DFT results

Q: What does r2SCAN with HSE06 band edges give for CsY(SeO₄)₂ in P3̄m1 (remark: only lower bounds; The perfect crystal gains by a distortion that a defect or a carrier set off in another calculation, so it is probably unstable at 0 K, and these numbers are for the undistorted form)?
A: The p-type Fermi-level pinning energy relative to the valence band maximum is 1.78 eV.

Q: What does hybrid DFT (HSE06) give for In_Cd in stannite-type Cu₂CdGeTe₄?
A: The transition level ε(+/0) measured from the VBM is 0.67 eV and the transition level ε(+/0) measured down from the CBM is 0.02 eV.